Relaxed structures from a DFT study of interstitial Pt in GaAl3P4 (P-43m)

They can include metastable forms and reference structures, such as a clean host or a free molecule. Learned potentials proposed many of the starting structures, and made any amorphous part.

A periodic cell (Al18Ga6P24Pt, charge +2, net moment 2 μB), relaxed in DD-RSH-CAM with forces of up to 0.14 eV/Å left:
49
Lattice="-5.4726 -5.4726 5.4726 -5.4726 5.4726 5.4726 -5.4726 0 -10.9453" pbc="T T T"
P -6.908 1.345 -6.837
Al -8.228 -2.748 -5.63
Ga -5.408 0.056 -5.572
Al -8.255 2.701 -5.464
P -9.757 -4.118 -4.105
P -6.862 -1.256 -4.095
P -4.135 1.343 -4.072
P -9.621 1.362 -4.103
Pt -7.836 -3.18 -3.155
Al -10.987 2.719 -2.768
Al -11.056 -2.707 -2.7
Al -2.748 -0.012 -2.731
Al -8.277 0.052 -2.697
Al -5.51 2.699 -2.721
P -9.62 -1.378 -1.356
P -12.335 1.335 -1.412
P -6.869 1.361 -1.354
P -9.604 4.038 -1.366
P -4.114 -1.359 -1.343
P -6.862 -4.112 -1.231
Ga -10.989 0.006 0.017
Ga -5.511 -0.009 0.015
Al -8.202 2.717 0.017
Al -8.272 -2.709 0.072
P -12.32 -1.43 1.347
P -6.868 -1.376 1.388
P -1.412 -1.384 1.373
P -9.565 1.338 1.36
P -4.125 1.351 1.362
P -6.87 4.09 1.384
Al -5.509 -2.753 2.727
Al -13.688 -0.171 2.722
Al -2.776 -0.011 2.719
Al -10.818 2.722 2.733
Al -5.495 2.699 2.722
Al -8.205 -0.004 2.751
P -6.866 -4.106 4.097
P -9.562 -1.421 4.059
P -4.159 -1.363 4.085
P -6.861 1.368 4.105
P -4.093 4.053 4.062
Ga -5.551 5.339 5.352
Al -8.234 -2.766 5.478
Ga -10.854 -0.136 5.521
Ga -5.518 -0.008 5.482
Al -8.226 2.712 5.468
P -6.893 -1.378 6.831
P -9.609 1.375 6.833
Al -8.25 -0.011 8.176

A periodic cell (Al18Ga6P24Pt), relaxed in HSE06:
49
Lattice="-5.4726 -5.4726 5.4726 -5.4726 5.4726 5.4726 -5.4726 0 -10.9453" pbc="T T T"
P -6.858 -1.379 -9.558
Al -8.205 0.011 -8.209
P -6.762 1.3 -6.765
Al -8.208 -2.74 -5.487
Al -8.196 2.753 -5.476
Ga -11.012 -5.398 -5.388
Ga -5.408 -0.084 -5.401
P -12.242 -1.302 -4.168
P -9.558 -4.083 -4.079
P -6.852 -1.404 -4.083
P -9.561 1.385 -4.107
Al -10.946 -2.727 -2.725
Al -13.681 0.003 -2.733
Al -8.218 -0.003 -2.748
Al -2.723 -0.003 -2.73
Al -10.949 2.727 -2.735
P -6.849 -4.105 -1.367
P -9.578 -1.362 -1.37
P -4.087 -1.399 -1.387
P -12.307 1.362 -1.362
P -6.852 1.374 -1.394
P -9.555 4.074 -1.374
P -15.122 -1.288 -1.293
Ga -5.54 -0.082 -0.071
Al -8.224 -2.743 -0.007
Ga -10.933 0.004 0.001
Al -8.194 2.725 0.008
P -4.174 1.301 1.289
P -9.562 -4.104 1.386
P -12.303 -1.357 1.363
P -6.862 -1.4 1.381
P -9.568 1.367 1.371
P -6.835 4.108 1.364
Al -10.942 -2.728 2.732
Al -5.466 -2.745 2.738
Al -13.676 -0.008 2.739
Al -8.212 -0.004 2.738
Al -10.941 2.709 2.739
Al -5.463 2.752 2.726
Pt -2.75 2.74 2.751
P -6.858 -4.087 4.107
P -9.583 -1.364 4.108
P -4.091 -1.369 4.085
P -6.839 1.383 4.078
Ga -5.41 0.066 5.402
Al -8.218 -2.722 5.477
Ga -10.946 0.007 5.471
Al -8.203 2.723 5.475
P -9.575 1.367 6.841

A periodic cell (Al18Ga6P24Pt), relaxed in DD-RSH-CAM:
49
Lattice="-5.4726 -5.4726 5.4726 -5.4726 5.4726 5.4726 -5.4726 0 -10.9453" pbc="T T T"
P -6.86 -1.383 -9.556
Al -8.204 0.01 -8.21
Pt -8.223 2.739 -8.193
P -6.763 1.302 -6.767
Al -8.208 -2.739 -5.485
Al -8.196 2.754 -5.475
Ga -11.011 -5.398 -5.389
Ga -5.407 -0.084 -5.401
P -12.244 -1.303 -4.167
P -9.555 -4.08 -4.076
P -6.855 -1.407 -4.078
P -9.558 1.389 -4.105
Al -10.945 -2.728 -2.726
Al -13.682 0.004 -2.733
Al -8.22 -0.003 -2.748
Al -2.724 -0.002 -2.729
Al -10.948 2.728 -2.734
P -6.853 -4.102 -1.369
P -9.575 -1.366 -1.373
P -4.085 -1.402 -1.392
P -12.312 1.366 -1.366
P -6.855 1.374 -1.399
P -9.55 4.07 -1.377
Ga -5.539 -0.081 -0.07
Al -8.225 -2.744 -0.006
Ga -10.934 0.006 0.001
Al -8.192 2.723 0.006
P -4.172 1.302 1.291
P -9.56 -4.101 1.391
P -12.307 -1.36 1.366
P -6.866 -1.403 1.383
P -9.563 1.37 1.374
P -6.84 4.106 1.368
Al -10.943 -2.727 2.733
Al -5.466 -2.744 2.737
Al -13.676 -0.007 2.739
Al -8.21 -0.003 2.738
Al -10.942 2.708 2.739
Al -5.465 2.752 2.725
P -6.86 -4.082 4.104
P -9.578 -1.366 4.103
P -4.086 -1.373 4.082
P -6.843 1.388 4.075
Ga -5.41 0.066 5.402
Al -8.218 -2.722 5.476
Ga -10.947 0.006 5.47
Al -8.204 2.724 5.475
P -9.573 1.37 6.843
P -9.648 -1.29 9.65

A periodic cell (Al18Ga6P24Pt, charge +1, atomic moments summing to 0.6 μB), relaxed in r2SCAN:
49
Lattice="-5.4726 -5.4726 5.4726 -5.4726 5.4726 5.4726 -5.4726 0 -10.9453" pbc="T T T"
P -6.862 1.354 -6.863
Al -8.256 -2.639 -5.485
Ga -5.509 0.02 -5.462
Al -8.305 2.644 -5.51
P -9.669 -4.11 -4.126
P -6.856 -1.353 -4.11
P -9.643 1.319 -4.101
P -4.118 1.36 -4.105
Al -5.507 -2.743 -2.754
Al -8.204 0.015 -2.757
Al -10.913 2.785 -2.773
Al -10.999 -2.7 -2.726
Al -2.76 -0.014 -2.738
Al -5.41 2.677 -2.642
P -12.411 1.459 -1.489
P -9.546 -1.392 -1.402
P -4.131 -1.383 -1.382
P -6.846 -4.072 -1.322
P -6.852 1.342 -1.347
P -9.609 4.093 -1.324
Ga -10.69 0.176 -0.168
Al -8.212 -2.726 0.045
Ga -5.484 -0.029 0.007
Ga -0.084 -0.029 -0.027
Al -8.163 2.766 0.002
Pt -12.998 0.291 0.544
P -6.853 -1.367 1.388
P -1.411 -1.384 1.367
P -9.512 1.422 1.387
P -4.134 1.355 1.367
P -6.842 4.124 1.371
P -12.475 -1.661 1.537
Al -5.505 -2.754 2.74
Al -8.204 -0.006 2.75
Al -2.771 -0.01 2.725
Al -5.51 2.716 2.722
Al -13.771 0.082 2.898
P -6.888 -4.106 4.095
P -9.578 -1.352 4.126
P -4.168 -1.35 4.091
P -6.872 1.372 4.111
P -4.153 4.084 4.093
Al -8.24 -2.754 5.481
Ga -10.959 0.006 5.483
Ga -5.542 -0.017 5.468
Al -8.244 2.729 5.464
P -6.887 -1.378 6.84
P -9.613 1.375 6.832
Al -8.278 -0.021 8.169

A periodic cell (Al18Ga6P24Pt, charge +1, atomic moments summing to 0.6 μB), relaxed in r2SCAN:
49
Lattice="-5.4726 -5.4726 5.4726 -5.4726 5.4726 5.4726 -5.4726 0 -10.9453" pbc="T T T"
P -6.846 -1.364 -9.56
Al -8.204 -0.012 -8.173
P -9.554 -1.383 -6.805
P -6.85 1.38 -6.821
Al -8.271 2.733 -5.523
Al -8.201 -2.75 -5.439
Ga -10.901 -0.027 -5.417
Ga -5.501 0.03 -5.443
P -9.6 -4.109 -4.112
P -12.305 -1.373 -4.08
P -6.879 -1.319 -4.091
P -9.561 1.378 -4.08
P -4.113 1.368 -4.076
Al -10.944 2.743 -2.75
Al -10.966 -2.765 -2.748
Al -8.203 0.046 -2.709
Al -2.724 0.018 -2.719
Al -5.448 2.7 -2.668
Al -5.543 -2.563 -2.64
P -9.558 -1.407 -1.398
P -12.367 1.389 -1.432
P -6.851 -4.123 -1.29
P -4.06 -1.346 -1.319
P -6.818 1.346 -1.31
P -9.629 4.109 -1.33
Ga -11.126 -0.172 -0.252
Ga -0.023 -0.004 0.007
Al -8.139 2.83 -0.041
Al -8.238 -2.721 0.056
Ga -5.445 -0.003 0.07
P -6.823 -1.386 1.395
P -4.093 1.364 1.423
P -6.815 4.118 1.417
P -12.409 -1.485 1.469
P -9.277 1.52 1.536
Pt -11.241 0.557 2.054
Al -5.459 -2.739 2.779
Al -13.791 0.003 2.762
Al -8.104 -0.039 2.848
Al -5.466 2.721 2.771
P -6.836 -4.103 4.123
P -9.558 -1.38 4.16
P -6.778 1.357 4.185
Al -8.192 -2.763 5.52
Ga -10.913 -0.002 5.539
Al -8.186 2.72 5.503
P -9.576 1.39 6.861
Al -8.234 -0.008 8.176
P -9.597 -1.338 9.571
